{"compound": "double perovskite TiMgLa2O6", "method": "DFT-HSE06", "calculated band gap [eV]": 4.94}
{"compound": "PtTi6Te", "space_group": "No. 200", "method": "DFT-r2SCAN", "net magnetic moment [μB per atom]": 0.00}
{"compound": "LaBAs2", "space_group": "No. 122", "method": "PET-OMat, harmonic (on a structure that the potential relaxed and DFT didn't)", "lowest optical phonon at Γ (negative if imaginary) by a learned potential [cm⁻¹]": 88, "highest phonon at Γ without the LO shift by a learned potential [cm⁻¹]": 508, "lowest phonon among the waves that double the cell (negative if imaginary) by a learned potential [cm⁻¹]": 55, "most imaginary phonon (negative, or 0 if there is none) by a learned potential [cm⁻¹]": 0, "top of the phonon spectrum by a learned potential [cm⁻¹]": 510, "mean phonon frequency by a learned potential [cm⁻¹]": 215}
{"compound": "AuRb3Cl2", "space_group": "No. 193", "method": "r2SCAN+rVV10", "calculated band gap [eV]": 2.89}
{"compound": "Au2Ca", "space_group": "No. 139", "method": "linear response in PBEsol", "electron-phonon coupling λ": 0.35}
{"compound": "AgBiSnS3", "space_group": "Pmn21", "method": "DFT-r2SCAN", "density [g/cm³]": 5.35}
{"compound": "Y2Zr3O9", "space_group": "P-1", "method": "DFT-r2SCAN", "remark": "without LO-TO splitting", "highest zone-center phonon frequency [cm⁻¹]": 776}
{"compound": "BiAuNa2", "space_group": "No. 63", "method": "DFT-r2SCAN", "formation energy [eV per atom]": -0.45}